DFT results

Calculations on F at an O vacancy near the interface of SiO₂ with Si-strained Si₀.₅Ge₀.₅(001) (at a depth of 0.3 Å in the Si₀.₅Ge₀.₅ from interface 1) with HISS (remark: one site in one model; a metastable level in HSE06; the same calculation in HSE06 missed its lab check) yield a transition level above valence band of Si0.5Ge0.5 (+1/0) of 0.68 eV and a transition level above valence band of Si0.5Ge0.5 (0/-1) of 0.75 eV.